- diamond cubic Si in Fd-3m, N on Si's site next to interstitial O, in its lowest form at each charge: DFT-HSE06 formation energy change ΔE$_{form}$ at the VBM for defect charge -1 and a -1.5% hydrostatic change in cell volume -98 meV, formation energy change ΔE$_{form}$ at the VBM for defect charge -1 and a +1.5% hydrostatic change in cell volume 89 meV, formation energy at -1% strain under [110] uniaxial stress relative to the unstrained crystal, charge state -1, energetically most favourable orientation, Fermi level at the valence band maximum -240 meV, formation energy at +1% strain under [110] uniaxial stress relative to the unstrained crystal, charge state -1, energetically most favourable orientation, Fermi level at the valence band maximum -139 meV
- monoclinic HfO2 in P21/c, interstitial H, in its lowest form at each charge: DFT-HSE06 (remark: not checked against measurements) formation energy change ΔE$_{form}$ at the VBM for defect charge -1 and a -1.5% hydrostatic change in cell volume 74 meV, formation energy change ΔE$_{form}$ at the VBM for defect charge -1 and a +1.5% hydrostatic change in cell volume -50 meV, ΔE$_{form}$ (+2% biaxial strain, (001) plane, q = -1, E$_F$ at VBM) -175 meV, ΔE^f (q = -1, E$_F$ = E$_v$, σ ∥ [100], ε = -1%) 85 meV, ΔE^f (q = -1, E$_F$ = E$_v$, σ ∥ [100], ε = +1%) -81 meV
- 4H-carborundum in No. 186, $\mathrm{v_{Si}}$-$\mathrm{N_{C}}$, lowest-energy structure taken separately for each charge: DFT-HSE06 (remark: not checked against measurements) formation energy change ΔE$_{form}$ at the VBM for defect charge -2 and a -1.5% hydrostatic change in cell volume 18 meV, formation energy change ΔE$_{form}$ at the VBM for defect charge -2 and a +1.5% hydrostatic change in cell volume -33 meV, ΔE$_{form}$ (-2% biaxial strain, (001) plane, q = -2, E$_F$ at VBM) -172 meV, ΔE$_{form}$ (+2% biaxial strain, (001) plane, q = -2, E$_F$ at VBM) -351 meV, formation energy at -1% strain under [100] uniaxial stress relative to the unstrained crystal, charge state -2, energetically most favourable orientation, Fermi level at the valence band maximum -180 meV, formation energy at +1% strain under [100] uniaxial stress relative to the unstrained crystal, charge state -2, energetically most favourable orientation, Fermi level at the valence band maximum -128 meV
- beta-trisilicon tetranitride in No. 176, $\mathrm{Tc_{Si}}$ defect, lowest-energy structure taken separately for each charge: DFT-HSE06 (remark: the supercell may bias an open shell's anisotropy; not checked against measurements) ΔE$_f$ (q = 0) at a hydrostatic volume change ΔV/V$_0$ = -1.5% 179 meV, ΔE$_f$ (q = 0) at a hydrostatic volume change ΔV/V$_0$ = +1.5% -180 meV, E$_{form}$(ε$_{biax}$ = -2%) − E$_{form}$(ε$_{biax}$ = 0), (001) plane, q = 0 220 meV, E$_{form}$(ε$_{biax}$ = +2%) − E$_{form}$(ε$_{biax}$ = 0), (001) plane, q = 0 -312 meV, ΔE$_{form}$ (-1% strain, uniaxial stress ∥ [100], q = 0, most stable orientation) -13 meV, ΔE$_{form}$ (+1% strain, uniaxial stress ∥ [100], q = 0, most stable orientation) -89 meV
- bixbyite diindium trioxide, $\mathrm{H_{i}}$-$\mathrm{Ga_{In}}$, lowest-energy structure taken separately for each charge: DFT-HSE06 (remark: not checked against measurements) formation energy change ΔE$_{form}$ at the VBM for defect charge +1 and a -1.5% hydrostatic change in cell volume -68 meV, formation energy change ΔE$_{form}$ at the VBM for defect charge +1 and a +1.5% hydrostatic change in cell volume 64 meV, formation energy relative to the unstrained crystal at -2% biaxial strain in the (001) plane, most stable orientation, defect charge +1, Fermi energy at the valence band edge -110 meV, formation energy relative to the unstrained crystal at +2% biaxial strain in the (001) plane, most stable orientation, defect charge +1, Fermi energy at the valence band edge 74 meV, formation energy at -1% strain under [110] uniaxial stress relative to the unstrained crystal, charge state +1, energetically most favourable orientation, Fermi level at the valence band maximum -35 meV, formation energy at +1% strain under [110] uniaxial stress relative to the unstrained crystal, charge state +1, energetically most favourable orientation, Fermi level at the valence band maximum 0 meV
- ordered Hf$_{0.5}$Zr$_{0.5}$O$_2$ in No. 7, $\mathrm{v_{O}}$-$\mathrm{N_{O}}$, alloy with ordered site occupancies, energetically preferred defect structure taken separately for each charge: DFT-HSE06 (remark: not checked against measurements) formation energy change ΔE$_{form}$ at the VBM for defect charge -1 and a -1.5% hydrostatic change in cell volume 10 meV, formation energy change ΔE$_{form}$ at the VBM for defect charge -1 and a +1.5% hydrostatic change in cell volume -10 meV, ΔE$_{form}$ (-2% biaxial strain, (001) plane, q = -1, E$_F$ at VBM) 36 meV, ΔE$_{form}$ (+2% biaxial strain, (001) plane, q = -1, E$_F$ at VBM) -62 meV, ΔE^f (q = -1, E$_F$ = E$_v$, σ ∥ [100], ε = -1%) -25 meV, ΔE^f (q = -1, E$_F$ = E$_v$, σ ∥ [100], ε = +1%) 20 meV
- α-Al2O3 in R-3c, N on O's site next to interstitial Cu, in its lowest form at each charge: DFT-HSE06 (remark: the supercell may bias an open shell's anisotropy; not checked against measurements) formation energy change ΔE$_{form}$ at the VBM for defect charge +2 and a -1.5% hydrostatic change in cell volume 322 meV, formation energy change ΔE$_{form}$ at the VBM for defect charge +2 and a +1.5% hydrostatic change in cell volume -312 meV, ΔE$_{form}$ (-2% biaxial strain, (001) plane, q = +2, E$_F$ at VBM) 460 meV, ΔE$_{form}$ (+2% biaxial strain, (001) plane, q = +2, E$_F$ at VBM) 19 meV, formation energy at -1% strain under [100] uniaxial stress relative to the unstrained crystal, charge state +2, energetically most favourable orientation, Fermi level at the valence band maximum 73 meV, formation energy at +1% strain under [100] uniaxial stress relative to the unstrained crystal, charge state +2, energetically most favourable orientation, Fermi level at the valence band maximum -2 meV
- aluminium nitride, $\mathrm{v_{N}}$-$\mathrm{O_{N}}$, lowest-energy structure taken separately for each charge: DFT-HSE06 (remark: not checked against measurements) formation energy change ΔE$_{form}$ at the VBM for defect charge -1 and a -1.5% hydrostatic change in cell volume 30 meV, formation energy change ΔE$_{form}$ at the VBM for defect charge -1 and a +1.5% hydrostatic change in cell volume -44 meV, ΔE$_{form}$ (-2% biaxial strain, (001) plane, q = -1, E$_F$ at VBM) -100 meV, ΔE$_{form}$ (+2% biaxial strain, (001) plane, q = -1, E$_F$ at VBM) -52 meV, formation energy at -1% strain under [100] uniaxial stress relative to the unstrained crystal, charge state -1, energetically most favourable orientation, Fermi level at the valence band maximum -28 meV, formation energy at +1% strain under [100] uniaxial stress relative to the unstrained crystal, charge state -1, energetically most favourable orientation, Fermi level at the valence band maximum -43 meV
- monoclinic zirconium(IV) oxide in No. 14, $\mathrm{Pt_{Zr}}$ defect, lowest-energy structure taken separately for each charge: DFT-HSE06 (remark: not checked against measurements) ΔE$_f$ (q = 0) at a hydrostatic volume change ΔV/V$_0$ = -1.5% -16 meV, ΔE$_f$ (q = 0) at a hydrostatic volume change ΔV/V$_0$ = +1.5% 24 meV, E$_{form}$(ε$_{biax}$ = -2%) − E$_{form}$(ε$_{biax}$ = 0), (001) plane, q = 0 -196 meV, E$_{form}$(ε$_{biax}$ = +2%) − E$_{form}$(ε$_{biax}$ = 0), (001) plane, q = 0 159 meV, ΔE$_f$ (q = 0) at -1% strain under uniaxial stress along [100] 5 meV, ΔE$_f$ (q = 0) at +1% strain under uniaxial stress along [100] -3 meV